r²SCAN+SOC gives orthorhombic CdHg₂SeS₂ [Cmc2₁] a valence split off energy of 0.051 eV, a valence spin splitting of 0.00 meV, a valence spin splitting coefficient α of 0.13 eV Å, a conduction spin splitting of 0.00 meV and a conduction spin splitting coefficient α of 0.45 eV Å. DFT (r2SCAN) gives orthorhombic intermetallic SrFeAl₄ [Pmma] a net moment of 0.00 μB/atom. r²SCAN+rVV10 predicts that K2In2Te3 [C2/m] has a volume of 37.2 Å³/atom. r²SCAN+rVV10 predicts that rhombohedral lithium strontium lead iodide (Li₂SrPbI₆) [R3] has an energy of formation of -1.32 eV/atom.